DFT-PBE gives Nd3Mg13 (R3m) a ρ of 3.00 g/cm3, an E_compound − E_competing phases of 53 meV atom⁻¹ and a N(E_F) of 0.81 per eV per atom. DFT-r2SCAN gives orthorhombic V3BC (Cmcm) an average volume per atom of 10.1 A^3/atom. DFT-PBE gives tetragonal HfGe2O6 (P42/mnm) a ρ of 7.17 g/cm3 and a cohesive energy (E_coh) of 5.76 eV/atom. PBEsol, from the elastic constants gives L12 TaCo3 (Pm-3m) a polycrystalline longitudinal sound velocity of 6.11 km/s, a polycrystalline transverse sound velocity of 3.46 km/s and a Debye temperature θ_D calculated from elastic constants of 504 K.